First-principles data

## Si: the Si(001) surface with 1 C, 1 Ge and 1 H added, structure f5deb3
PBEsol results
energy from the start: -0.34 eV